Crystal, Symmetry, Case, Theory, Result
LaBi2, I4/mmm, (100) surface, r2SCAN+rVV10, work function Φ 3.5 eV
orthorhombic ScHfF7, Cmmm, -, r2SCAN meta-GGA, mean atomic volume 14 Å³ per atom
CsTi2SeS3, R-3m, -, DFT (PBE), mean atomic volume 26 Å³ per atom
"Te–Sn in 15 µm of silicon, doped to 1e16 cm⁻³", -, -, "VASP (PBE, full mesh)", VBM-referenced energy of the first level 0.551 eV; conduction band edge minus last level energy 0.334 eV; log10 dark current -18.0 A/cm²
K2AgSbCl6, P21/c, -, r2SCAN+rVV10, ΔE_f -1.5 eV/atom
9 um 2H-Al3GaN4 with 2E15/cm3 doping, -, -, Quantum ESPRESSO (PBE), reverse breakdown voltage V_BR 3020 V; critical breakdown field 3.55 MV/cm; log₁₀ J_tun at breakdown -8.33 A/cm²; field at which the electron impact ionization coefficient reaches 10⁴ cm⁻¹ 5.21 MV/cm; electron drift velocity v_d at breakdown 1.02 10⁷ cm/s
BaCdI4, C2/c, (100) surface, r2SCAN+rVV10, semilocal IP 6.36 eV; electron affinity E_ea calculated with a semilocal XC functional 3.19 eV
TlZnGaS4, I-4, (001) surface, r2SCAN+rVV10, semilocal IP 5.27 eV; electron affinity E_ea calculated with a semilocal XC functional 3.78 eV